Relaxed structures from a DFT study of Co on Zr's site at the coherent twin boundary through the cations on (111) in ZrN (Fm-3m)

They can include metastable forms and reference structures, such as a clean host or a free molecule. Learned potentials proposed many of the starting structures, and made any amorphous part.

A guest at one site (CoN126Zr125, net moment 2.5 μB), relaxed in r2SCAN with forces of up to 0.20 eV/Å left:
252
Lattice="9.7285 0 0 -4.8643 8.4252 0 0 0 37.2119" pbc="T T T"
Zr 1.621 0.936 1.273
Zr 4.864 0.938 1.277
Zr 8.108 0.938 1.277
Zr -0.001 3.743 1.277
Zr 3.244 3.743 1.277
Zr 6.486 3.745 1.274
Zr -1.623 6.552 1.277
Zr 1.621 6.553 1.262
Zr 4.866 6.552 1.277
N 0.001 1.872 2.594
N 3.242 1.872 2.594
N 6.486 1.87 2.589
N -1.62 4.682 2.589
N 1.621 4.679 2.588
N 4.862 4.682 2.589
N -3.243 7.49 2.594
N -0.002 7.49 2.588
N 3.245 7.49 2.588
Zr 0.005 0.003 3.92
Zr 3.238 0.003 3.92
Zr 1.621 2.802 3.92
Zr 4.87 2.812 3.916
Zr 8.101 2.812 3.916
Zr 0.003 5.619 3.913
Zr 3.239 5.619 3.913
Zr 6.486 5.61 3.916
Zr 1.621 8.421 3.913
N 1.621 6.553 5.233
N 1.621 0.936 5.266
N 4.856 0.94 5.264
N 8.116 0.94 5.264
N 0.001 3.735 5.264
N 3.242 3.735 5.264
N 6.486 3.745 5.264
N -1.629 6.558 5.264
N 4.872 6.558 5.264
Zr 1.621 4.706 6.546
Zr 0.022 7.476 6.546
Zr 3.22 7.476 6.546
Zr 0.019 1.862 6.595
Zr 3.224 1.862 6.595
Zr 6.486 1.875 6.565
Zr -1.623 4.68 6.565
Zr 4.866 4.68 6.565
Zr -3.243 7.511 6.595
N 1.621 2.83 7.84
N -1.603 8.414 7.84
N 4.845 8.414 7.84
N 6.486 0.005 7.853
N -1.604 2.798 7.86
N 4.846 2.798 7.86
N -3.243 5.637 7.86
N -0.004 5.615 7.853
N 3.247 5.615 7.853
Co 1.621 0.936 9.247
Zr 4.853 0.912 9.247
Zr 8.118 0.912 9.247
Zr 0.027 3.747 9.247
Zr 3.216 3.747 9.247
Zr 6.486 3.745 9.247
Zr -1.606 6.575 9.247
Zr 1.621 6.553 9.247
Zr 4.849 6.575 9.247
N 6.486 0.005 10.64
N -1.604 2.798 10.634
N 4.846 2.798 10.634
N -3.243 5.637 10.634
N -0.004 5.615 10.64
N 3.247 5.615 10.64
N 1.621 2.83 10.654
N -1.603 8.414 10.654
N 4.845 8.414 10.654
Zr 0.019 1.862 11.899
Zr 3.224 1.862 11.899
Zr 6.486 1.875 11.929
Zr -1.623 4.68 11.929
Zr 1.621 4.706 11.948
Zr 4.866 4.68 11.929
Zr -3.243 7.511 11.899
Zr 0.022 7.476 11.948
Zr 3.22 7.476 11.948
N 1.621 0.936 13.228
N 4.856 0.94 13.23
N 8.116 0.94 13.23
N 0.001 3.735 13.23
N 3.242 3.735 13.23
N 6.486 3.745 13.23
N -1.629 6.558 13.23
N 4.872 6.558 13.23
N 1.621 6.553 13.26
Zr 0.005 0.003 14.574
Zr 3.238 0.003 14.574
Zr 1.621 2.802 14.574
Zr 4.87 2.812 14.578
Zr 8.101 2.812 14.578
Zr 0.003 5.619 14.581
Zr 3.239 5.619 14.581
Zr 6.486 5.61 14.578
Zr 1.621 8.421 14.581
N 0.001 1.872 15.9
N 3.242 1.872 15.9
N 6.486 1.87 15.905
N -1.62 4.682 15.905
N 1.621 4.679 15.906
N 4.862 4.682 15.905
N -3.243 7.49 15.9
N -0.002 7.49 15.906
N 3.245 7.49 15.906
Zr 1.621 0.936 17.221
Zr 4.864 0.938 17.217
Zr 8.108 0.938 17.217
Zr -0.001 3.743 17.217
Zr 3.244 3.743 17.217
Zr 6.486 3.745 17.22
Zr -1.623 6.552 17.217
Zr 1.621 6.553 17.232
Zr 4.866 6.552 17.217
N 3.244 0 18.545
N 6.486 0.003 18.545
N 9.728 0 18.545
N -1.621 2.808 18.547
N 1.621 2.809 18.545
N 4.864 2.808 18.547
N -3.243 5.617 18.547
N -0.002 5.616 18.545
N 3.245 5.616 18.545
Zr 0 1.872 19.874
Zr 3.243 1.872 19.874
Zr 6.486 1.87 19.874
Zr -1.619 4.682 19.874
Zr 1.621 4.681 19.875
Zr 4.862 4.682 19.874
Zr -3.243 7.489 19.874
Zr 0 7.489 19.875
Zr 3.242 7.489 19.875
N 1.621 0.936 21.188
N 4.863 0.937 21.189
N 8.108 0.937 21.189
N 0 3.743 21.189
N 3.243 3.743 21.189
N 6.486 3.745 21.185
N -1.622 6.554 21.189
N 1.621 6.553 21.189
N 4.865 6.554 21.189
Zr 0 0 22.51
Zr 3.243 0 22.51
Zr 6.486 0.001 22.509
Zr -1.622 2.809 22.51
Zr 1.621 2.809 22.51
Zr 4.865 2.809 22.51
Zr -3.243 5.616 22.51
Zr 0 5.616 22.509
Zr 3.243 5.616 22.509
N 0.001 1.872 23.861
N 3.242 1.872 23.861
N 6.486 1.872 23.862
N -1.621 4.681 23.862
N 1.621 4.681 23.863
N 4.864 4.681 23.862
N -3.243 7.49 23.861
N 0 7.489 23.863
N 3.243 7.489 23.863
Zr 1.621 0.936 25.171
Zr 4.864 0.937 25.17
Zr 8.107 0.937 25.17
Zr -0.001 3.744 25.17
Zr 3.244 3.744 25.17
Zr 6.486 3.745 25.168
Zr -1.622 6.552 25.17
Zr 1.621 6.553 25.171
Zr 4.865 6.552 25.17
N 0 0 26.45
N 3.243 0 26.45
N 6.486 0 26.45
N -1.622 2.809 26.451
N 1.621 2.809 26.45
N 4.865 2.809 26.451
N -3.243 5.616 26.451
N 0 5.617 26.45
N 3.243 5.617 26.45
Zr 0 1.873 27.853
Zr 3.243 1.873 27.853
Zr 6.486 1.872 27.853
Zr -1.621 4.681 27.853
Zr 1.621 4.681 27.853
Zr 4.864 4.681 27.853
Zr -3.243 7.489 27.853
Zr 0 7.489 27.853
Zr 3.243 7.489 27.853
N 0 0 29.256
N 3.243 0 29.256
N 6.486 0 29.256
N -1.622 2.809 29.255
N 1.621 2.809 29.256
N 4.865 2.809 29.255
N -3.243 5.616 29.255
N 0 5.617 29.256
N 3.243 5.617 29.256
Zr 1.621 0.936 30.535
Zr 4.864 0.937 30.536
Zr 8.107 0.937 30.536
Zr -0.001 3.744 30.536
Zr 3.244 3.744 30.536
Zr 6.486 3.745 30.538
Zr -1.622 6.552 30.536
Zr 1.621 6.553 30.535
Zr 4.865 6.552 30.536
N 0.001 1.872 31.845
N 3.242 1.872 31.845
N 6.486 1.872 31.844
N -1.621 4.681 31.844
N 1.621 4.681 31.843
N 4.864 4.681 31.844
N -3.243 7.49 31.845
N 0 7.489 31.843
N 3.243 7.489 31.843
Zr 0 0 33.196
Zr 3.243 0 33.196
Zr 6.486 0.001 33.197
Zr -1.622 2.809 33.196
Zr 1.621 2.809 33.196
Zr 4.865 2.809 33.196
Zr -3.243 5.616 33.196
Zr 0 5.616 33.197
Zr 3.243 5.616 33.197
N 1.621 0.936 34.518
N 4.863 0.937 34.517
N 8.108 0.937 34.517
N 0 3.743 34.517
N 3.243 3.743 34.517
N 6.486 3.745 34.521
N -1.622 6.554 34.517
N 1.621 6.553 34.517
N 4.865 6.554 34.517
Zr 0 1.872 35.832
Zr 3.243 1.872 35.832
Zr 6.486 1.87 35.832
Zr -1.619 4.682 35.832
Zr 1.621 4.681 35.831
Zr 4.862 4.682 35.832
Zr -3.243 7.489 35.832
Zr 0 7.489 35.831
Zr 3.242 7.489 35.831
N 3.244 0 37.161
N 6.486 0.003 37.161
N 9.728 0 37.161
N -1.621 2.808 37.159
N 1.621 2.809 37.161
N 4.864 2.808 37.159
N -3.243 5.617 37.159
N -0.002 5.616 37.161
N 3.245 5.616 37.161

A guest at one site (CoN126Zr125, net moment 1.2 μB), relaxed in r2SCAN:
252
Lattice="9.7285 0 0 -4.8643 8.4252 0 0 0 37.2119" pbc="T T T"
Zr 1.621 0.937 1.265
Zr 4.864 0.94 1.272
Zr 8.107 0.94 1.272
Zr -0.003 3.743 1.272
Zr 3.246 3.743 1.272
Zr 6.486 3.745 1.275
Zr -1.625 6.552 1.272
Zr 1.621 6.554 1.271
Zr 4.867 6.552 1.272
N 0.002 1.871 2.59
N 3.24 1.871 2.59
N 6.486 1.868 2.586
N -1.617 4.684 2.586
N 1.621 4.681 2.577
N 4.86 4.684 2.586
N -3.243 7.492 2.59
N 0 7.49 2.577
N 3.243 7.49 2.577
Zr 1.621 2.814 3.904
Zr 4.872 2.814 3.903
Zr 8.099 2.814 3.903
Zr 0.005 5.62 3.904
Zr 3.238 5.62 3.904
Zr 6.486 5.608 3.903
Zr -1.617 8.423 3.904
Zr 1.621 8.42 3.904
Zr 4.86 8.423 3.904
N 1.621 0.937 5.227
N 4.856 0.946 5.26
N 8.115 0.946 5.26
N -0.003 3.733 5.26
N 3.246 3.733 5.26
N 6.486 3.745 5.265
N -1.633 6.556 5.26
N 1.621 6.554 5.251
N 4.876 6.556 5.26
Zr 0.011 1.867 6.583
Zr 3.232 1.867 6.583
Zr 6.486 1.869 6.567
Zr -1.619 4.683 6.567
Zr 1.621 4.695 6.552
Zr 4.861 4.683 6.567
Zr -3.243 7.502 6.583
Zr 0.012 7.483 6.552
Zr 3.231 7.483 6.552
N -1.607 2.801 7.85
N 4.85 2.801 7.85
N 1.621 2.865 7.843
N -3.243 5.634 7.85
N -1.573 8.398 7.843
N 4.816 8.398 7.843
N 6.486 0.001 7.851
N 0 5.617 7.851
N 3.243 5.617 7.851
Co 1.621 0.937 8.478
Zr 6.486 3.745 9.245
Zr 4.848 0.912 9.26
Zr 8.124 0.912 9.26
Zr 0.029 3.743 9.26
Zr 3.213 3.743 9.26
Zr -1.609 6.58 9.26
Zr 1.621 6.554 9.252
Zr 4.851 6.58 9.26
N -1.608 2.801 10.639
N 4.851 2.801 10.639
N -3.243 5.633 10.639
N 6.486 0.001 10.651
N 1.621 2.896 10.71
N 0 5.617 10.651
N 3.243 5.617 10.651
N -1.546 8.382 10.71
N 4.789 8.382 10.71
Zr 0.035 1.852 11.871
Zr 3.207 1.852 11.871
Zr 6.486 1.872 11.931
Zr -1.621 4.682 11.931
Zr 4.863 4.682 11.931
Zr -3.243 7.531 11.871
Zr 1.621 4.711 11.961
Zr 0.026 7.475 11.961
Zr 3.217 7.475 11.961
N 1.621 0.937 13.232
N 4.857 0.945 13.238
N 8.114 0.945 13.238
N -0.004 3.735 13.238
N 3.247 3.735 13.238
N 6.486 3.745 13.233
N -1.633 6.555 13.238
N 4.875 6.555 13.238
N 1.621 6.554 13.291
Zr 0.002 0.002 14.577
Zr 3.24 0.002 14.577
Zr 1.621 2.806 14.577
Zr 4.869 2.812 14.584
Zr 8.102 2.812 14.584
Zr 0.005 5.62 14.601
Zr 3.238 5.62 14.601
Zr 6.486 5.611 14.584
Zr 1.621 8.42 14.601
N 0.004 1.871 15.9
N 3.239 1.871 15.9
N 6.486 1.874 15.908
N -1.623 4.681 15.908
N 1.621 4.674 15.914
N 4.865 4.681 15.908
N -3.243 7.494 15.9
N -0.006 7.493 15.914
N 3.249 7.493 15.914
Zr 1.621 0.937 17.224
Zr 4.864 0.94 17.22
Zr 8.108 0.94 17.22
Zr -0.003 3.743 17.22
Zr 3.246 3.743 17.22
Zr 6.486 3.745 17.226
Zr -1.625 6.552 17.22
Zr 1.621 6.554 17.234
Zr 4.868 6.552 17.22
N 3.244 0 18.548
N 9.727 0 18.548
N 1.621 2.811 18.548
N 6.486 0.002 18.55
N -1.621 2.809 18.553
N 4.864 2.809 18.553
N -3.243 5.618 18.553
N -0.001 5.617 18.55
N 3.244 5.617 18.55
Zr 0.001 1.872 19.877
Zr 3.242 1.872 19.877
Zr 6.486 1.871 19.877
Zr -1.62 4.682 19.877
Zr 1.621 4.68 19.881
Zr 4.863 4.682 19.877
Zr -3.243 7.491 19.877
Zr -0.002 7.49 19.881
Zr 3.244 7.49 19.881
N 1.621 0.937 21.192
N 4.864 0.938 21.191
N 8.107 0.938 21.191
N -0.001 3.744 21.191
N 3.243 3.744 21.191
N 6.486 3.745 21.189
N -1.623 6.553 21.191
N 1.621 6.554 21.189
N 4.865 6.553 21.191
Zr -0.001 0 22.51
Zr 3.243 0 22.51
Zr 6.486 0 22.511
Zr -1.622 2.809 22.511
Zr 1.621 2.81 22.51
Zr 4.864 2.809 22.511
Zr -3.243 5.617 22.511
Zr 0.001 5.618 22.511
Zr 3.242 5.618 22.511
N 0.001 1.872 23.863
N 3.241 1.872 23.863
N 6.486 1.873 23.862
N -1.622 4.681 23.862
N 1.621 4.68 23.864
N 4.864 4.681 23.862
N -3.243 7.491 23.863
N -0.001 7.49 23.864
N 3.244 7.49 23.864
Zr 1.621 0.937 25.172
Zr 4.865 0.937 25.171
Zr 8.106 0.937 25.171
Zr -0.001 3.746 25.171
Zr 3.244 3.746 25.171
Zr 6.486 3.745 25.169
Zr -1.622 6.552 25.171
Zr 1.621 6.554 25.171
Zr 4.864 6.552 25.171
N 0 0.001 26.45
N 3.243 0.001 26.45
N 6.486 0 26.451
N -1.622 2.81 26.451
N 1.621 2.809 26.45
N 4.865 2.81 26.451
N -3.243 5.616 26.451
N 0 5.618 26.451
N 3.242 5.618 26.451
Zr -0.001 1.873 27.853
Zr 3.243 1.873 27.853
Zr 6.486 1.872 27.852
Zr -1.621 4.681 27.852
Zr 1.621 4.682 27.852
Zr 4.864 4.681 27.852
Zr -3.243 7.489 27.853
Zr 0 7.489 27.852
Zr 3.242 7.489 27.852
N -0.001 0 29.255
N 3.243 0 29.255
N 6.486 0 29.254
N -1.622 2.809 29.254
N 1.621 2.81 29.255
N 4.865 2.809 29.254
N -3.243 5.617 29.254
N 0 5.618 29.254
N 3.242 5.618 29.254
Zr 1.621 0.937 30.53
Zr 4.865 0.937 30.534
Zr 8.106 0.937 30.534
Zr -0.001 3.746 30.534
Zr 3.244 3.746 30.534
Zr 6.486 3.745 30.535
Zr -1.621 6.553 30.534
Zr 1.621 6.554 30.537
Zr 4.864 6.553 30.534
N 0.002 1.872 31.843
N 3.24 1.872 31.843
N 6.486 1.872 31.842
N -1.621 4.682 31.842
N 1.621 4.679 31.841
N 4.864 4.682 31.842
N -3.243 7.492 31.843
N -0.002 7.491 31.841
N 3.244 7.491 31.841
Zr 6.486 -0.001 33.193
Zr -1.623 2.81 33.193
Zr 1.621 2.812 33.195
Zr 4.865 2.81 33.193
Zr -3.243 5.616 33.193
Zr 0.001 5.618 33.193
Zr 3.242 5.618 33.193
Zr -1.619 8.424 33.195
Zr 4.861 8.424 33.195
N 1.621 0.937 34.509
N 4.863 0.938 34.514
N 8.108 0.938 34.514
N -0.001 3.744 34.514
N 3.244 3.744 34.514
N 6.486 3.745 34.517
N -1.623 6.554 34.514
N 1.621 6.554 34.515
N 4.866 6.554 34.514
Zr 0.002 1.872 35.828
Zr 3.24 1.872 35.828
Zr 6.486 1.871 35.826
Zr -1.62 4.682 35.826
Zr 1.621 4.681 35.825
Zr 4.863 4.682 35.826
Zr -3.243 7.492 35.828
Zr -0.001 7.49 35.825
Zr 3.243 7.49 35.825
N 6.486 0 37.157
N -1.623 2.81 37.152
N 1.621 2.812 37.156
N 4.866 2.81 37.152
N -3.243 5.616 37.152
N 0 5.618 37.157
N 3.242 5.618 37.157
N -1.619 8.424 37.156
N 4.861 8.424 37.156

A guest at one site (CoN126Zr125, net moment 2.2 μB), relaxed in r2SCAN:
252
Lattice="9.7285 0 0 -4.8643 8.4252 0 0 0 37.2119" pbc="T T T"
Zr 1.626 0.938 1.285
Zr 4.86 0.938 1.285
Zr 8.107 0.929 1.282
Zr -0.011 3.749 1.274
Zr 3.243 3.737 1.285
Zr 6.496 3.749 1.274
Zr -1.621 6.539 1.274
Zr 1.626 6.554 1.282
Zr 4.859 6.554 1.282
N 0.016 1.879 2.606
N 3.243 1.87 2.607
N 6.469 1.879 2.606
N -1.621 4.679 2.611
N 1.622 4.66 2.605
N 4.864 4.66 2.605
N -3.227 7.497 2.605
N -0.016 7.497 2.605
N 3.243 7.488 2.561
Zr 3.243 0.024 3.948
Zr 1.644 2.794 3.948
Zr 4.842 2.794 3.948
Zr 8.107 2.8 3.913
Zr 0.006 5.619 3.914
Zr 6.479 5.619 3.914
Zr 3.243 5.657 3.88
Zr 1.658 8.402 3.88
Zr 4.828 8.402 3.88
N 1.575 0.908 5.219
N 4.911 0.908 5.219
N 3.243 3.796 5.219
N 8.107 0.945 5.265
N 0.005 3.739 5.266
N 6.48 3.739 5.266
N 1.612 6.546 5.266
N 4.874 6.546 5.266
N -1.621 6.558 5.266
Co 3.243 1.871 6.379
Zr 3.243 7.487 6.547
Zr 0.05 1.875 6.586
Zr 6.436 1.875 6.586
Zr 1.643 4.634 6.585
Zr 4.843 4.634 6.585
Zr -1.621 4.679 6.584
Zr -3.214 7.528 6.585
Zr -0.028 7.528 6.585
N 0.005 0.001 7.841
N 6.481 0.001 7.841
N 1.613 2.811 7.846
N 4.873 2.811 7.846
N 8.107 2.794 7.832
N 0.011 5.621 7.833
N 3.243 5.609 7.842
N 6.475 5.621 7.833
N -1.621 8.414 7.846
Zr 1.642 0.946 9.217
Zr 4.844 0.946 9.217
Zr 8.107 0.928 9.235
Zr 3.243 3.719 9.217
Zr 1.627 6.554 9.235
Zr 4.859 6.554 9.235
Zr -0.015 3.751 9.258
Zr 6.501 3.751 9.258
Zr -1.621 6.534 9.258
N 0.002 0 10.646
N 6.483 0 10.646
N 1.616 2.81 10.638
N 4.87 2.81 10.638
N 8.107 2.806 10.644
N 0.001 5.616 10.644
N 3.243 5.612 10.646
N 6.485 5.616 10.644
N -1.621 8.417 10.638
Zr 0.001 1.868 11.906
Zr 3.243 1.871 11.911
Zr 6.485 1.868 11.906
Zr -1.621 4.679 11.941
Zr 1.624 4.679 11.907
Zr 4.862 4.679 11.907
Zr -3.244 7.489 11.907
Zr 0.001 7.489 11.907
Zr 3.243 7.487 11.925
N 1.621 0.934 13.226
N 4.865 0.934 13.226
N 8.107 0.936 13.226
N 0.004 3.74 13.226
N 3.243 3.743 13.225
N 6.481 3.74 13.226
N -1.621 6.556 13.226
N 1.62 6.551 13.226
N 4.865 6.551 13.226
Zr 0.002 -0.001 14.582
Zr 6.484 -0.001 14.582
Zr 1.618 2.809 14.58
Zr 4.868 2.809 14.58
Zr 8.107 2.802 14.583
Zr 0.004 5.617 14.583
Zr 3.243 5.613 14.582
Zr 6.482 5.617 14.583
Zr -1.621 8.419 14.58
N 0.001 1.87 15.902
N 3.243 1.871 15.895
N 6.485 1.87 15.902
N -1.621 4.679 15.899
N 1.622 4.678 15.902
N 4.864 4.678 15.902
N -3.242 7.488 15.902
N 0 7.488 15.902
N 3.243 7.487 15.898
Zr 1.622 0.935 17.213
Zr 4.864 0.935 17.213
Zr 8.107 0.936 17.213
Zr 0.001 3.742 17.215
Zr 3.243 3.742 17.213
Zr 6.485 3.742 17.215
Zr -1.621 6.552 17.215
Zr 1.62 6.551 17.213
Zr 4.865 6.551 17.213
N -1.621 2.807 18.544
N 1.622 2.806 18.544
N 4.864 2.806 18.544
N -3.242 5.615 18.544
N 0 5.615 18.544
N 3.243 5.616 18.543
N -1.621 8.424 18.544
N 1.622 8.423 18.543
N 4.863 8.423 18.543
Zr 0 1.87 19.874
Zr 3.243 1.871 19.872
Zr 6.486 1.87 19.874
Zr -1.621 4.679 19.873
Zr 1.622 4.679 19.874
Zr 4.864 4.679 19.874
Zr -3.243 7.487 19.874
Zr 0 7.487 19.874
Zr 3.243 7.487 19.874
N 1.622 0.935 21.186
N 4.864 0.935 21.186
N 8.107 0.935 21.187
N 0 3.743 21.186
N 3.243 3.742 21.186
N 6.486 3.743 21.186
N -1.621 6.551 21.186
N 1.621 6.551 21.187
N 4.864 6.551 21.187
Zr 3.243 -0.001 22.508
Zr -1.621 2.808 22.508
Zr 1.622 2.806 22.508
Zr 4.863 2.806 22.508
Zr -3.242 5.615 22.508
Zr -0.001 5.615 22.508
Zr 3.243 5.616 22.508
Zr 1.622 8.423 22.508
Zr 4.863 8.423 22.508
N 0 1.87 23.861
N 3.243 1.871 23.862
N 6.485 1.87 23.861
N -1.621 4.679 23.86
N 1.622 4.679 23.86
N 4.864 4.679 23.86
N -3.243 7.488 23.861
N 0 7.488 23.861
N 3.243 7.487 23.861
Zr 1.622 0.935 25.17
Zr 4.864 0.935 25.17
Zr 8.107 0.934 25.169
Zr -0.001 3.743 25.168
Zr 3.243 3.743 25.17
Zr 6.487 3.743 25.168
Zr -1.621 6.55 25.168
Zr 1.621 6.551 25.169
Zr 4.864 6.551 25.169
N -1.621 2.807 26.452
N 1.621 2.807 26.452
N 4.864 2.807 26.452
N -3.242 5.615 26.452
N 0 5.615 26.452
N 3.243 5.616 26.45
N -1.621 8.424 26.451
N 1.622 8.423 26.451
N 4.864 8.423 26.451
Zr 0 1.87 27.854
Zr 3.243 1.871 27.855
Zr 6.486 1.87 27.854
Zr -1.621 4.679 27.855
Zr 1.622 4.679 27.854
Zr 4.864 4.679 27.854
Zr -3.243 7.488 27.854
Zr 0 7.488 27.854
Zr 3.243 7.487 27.855
N 1.622 2.806 29.258
N 4.863 2.806 29.258
N 8.107 2.806 29.258
N 0.001 5.616 29.257
N 3.243 5.616 29.255
N 6.485 5.616 29.257
N -1.621 8.424 29.258
N 1.622 8.423 29.255
N 4.864 8.423 29.255
Zr 1.618 0.933 30.535
Zr 4.868 0.933 30.535
Zr 8.107 0.934 30.536
Zr 0.001 3.742 30.532
Zr 3.243 3.747 30.536
Zr 6.484 3.742 30.532
Zr -1.621 6.552 30.532
Zr 1.622 6.551 30.537
Zr 4.864 6.551 30.537
N 0.002 1.874 31.845
N 3.243 1.87 31.843
N 6.483 1.874 31.845
N -1.621 4.679 31.849
N 1.619 4.675 31.845
N 4.867 4.675 31.845
N -3.238 7.488 31.845
N -0.005 7.488 31.845
N 3.243 7.488 31.847
Zr 1.622 2.807 33.202
Zr 4.863 2.807 33.202
Zr 8.107 2.798 33.202
Zr 0.008 5.619 33.202
Zr 3.243 5.615 33.198
Zr 6.478 5.619 33.202
Zr -4.864 8.423 33.198
Zr -1.621 8.424 33.203
Zr 1.621 8.423 33.198
N 1.617 0.932 34.519
N 4.868 0.932 34.519
N 8.107 0.938 34.523
N -0.003 3.744 34.516
N 3.243 3.747 34.52
N 6.489 3.744 34.516
N -1.621 6.548 34.515
N 1.619 6.549 34.524
N 4.867 6.549 34.524
Zr 0.003 1.876 35.836
Zr 3.243 1.87 35.833
Zr 6.483 1.876 35.836
Zr -1.621 4.679 35.834
Zr 1.618 4.674 35.836
Zr 4.867 4.674 35.836
Zr -3.236 7.488 35.836
Zr -0.006 7.488 35.836
Zr 3.243 7.487 35.811
N 1.622 2.807 37.169
N 4.864 2.807 37.169
N 8.107 2.799 37.159
N 0.007 5.619 37.159
N 3.243 5.616 37.156
N 6.479 5.619 37.159
N -1.621 8.424 37.17
N 1.622 8.423 37.156
N 4.864 8.423 37.156
